Computed values

## Cu2MgSiTeSe3 (Cm)
HSE06 results
calculated E_g: 1.78 eV